Computed values

Within RPBE, an O vacancy near the interface of Al2O3 on GaN(0001) (2.7 Å into the amorphous Al2O3 from interface 1, the Ga face, (0001), of GaN against Al2O3, total charge 0, reaction: the O vacancy + H2 → 2 H on its cations) (remark: one path at one site in one model; not checked against measurements) is found to have a reverse barrier of 1.85 eV.
an As_2O≡Ga• centre near the interface of Al2O3 on Ga-terminated GaAs(001) (0.8 Å into the GaAs from interface 1, the upper cation-terminated (001) face of GaAs against Al2O3, total charge -1, reaction: Ga-H + H in a bond of the channel → bare Ga + H2) was studied in HISS (remark: one path at one site in one model; the H2 is bound to the site; an end point may not be fully relaxed; not checked against measurements), where its reverse barrier equals 0.13 eV.
Within RPBE//r2SCAN+rVV10, the reaction O-H* + Hf(NMe2)4 → O-Hf(NMe2)3* + HNMe2 (first ligand exchange) on 4H-SiC(0001), with one OH on each top Si atom (cell cross-section 0.98 nm² parallel to the surface) (remark: r2SCAN+rVV10 missed its lab check on barriers; a barrierless path may exist; a lower path may exist; on the hexagonally stacked one of this polytype's two terraces; other bonds change too) is found to have a reverse barrier (from the adsorbed products) of 0.52 eV.
Within rev-vdW-DF2//r2SCAN+rVV10, the etch step (*Si)2SiBr2 + Br(g) → (*Si)SiBr3 + *Si• (Br• breaking the Si-Si back bond; once the site has reacted with 1 HBr) on Si(111), with one H on each top Si atom (1.15 nm² cell) (remark: r2SCAN+rVV10 missed its lab check on barriers; its electronic state is in doubt; semilocal DFT tends to lower or remove radicals' barriers; the path was followed in a higher electronic state; the saddle covers only a later part of the step; the saddle covers only part of the step) is found to have a reverse barrier of 0.18 eV.
oxygen vacancy (V_O) close to the interface between amorphous Al2O3 and amorphous SiO2 (1.2 Å into the amorphous Al2O3 from interface 1, total charge +2, reaction: H in the O vacancy + H on a nearby anion → the vacancy + H2) was studied in hybrid DFT (HSE06) (remark: one path at one site in one model; more than one step, with one saddle converged; not checked against measurements), where its reverse barrier equals 0.50 eV.
Within DFT (r2SCAN), near-interface O vacancy in Al2SiO5/GaN(0001) (5.0 Å into the amorphous Al2SiO5 from interface 1, the Ga face, (0001), of GaN against Al2SiO5, total charge +1, reaction: H in the O vacancy → the vacancy + H on a nearby anion) (remark: one path at one site in one model; the products have a lower arrangement; not checked against measurements) is found to have a reverse barrier of 0.39 eV and a reaction energy (final less initial state) of 2.09 eV.
a pristine Al–O bond near the a-Al2O3/bixbyite In2O3(001) interface (2.0 Å into the amorphous Al2O3 from interface 2, total charge 0, reaction: Al-O + H2 → Al-H + H-O) was studied in r2SCAN+rVV10 (remark: one path at one site in one model; may include a change elsewhere in the stack; an end point may not be fully relaxed; not checked against measurements), where its reverse barrier equals 0.56 eV.
The reaction Ge2H6(g) → GeH3* + GeH3* (dissociative adsorption) at the two atoms of one dimer (bare Si and bare Si) on otherwise H-covered Si0.25Ge0.75(001)-2×1 (2.51 nm² cell) was studied in HSE06-D3(BJ)//r2SCAN+rVV10 with a ωB97M-V cluster correction (remark: r2SCAN+rVV10 missed its lab check on barriers; a lower path may exist; one random arrangement of the alloy; other bonds change too; the product isn't quite the equation's), where its reverse barrier equals 1.65 eV.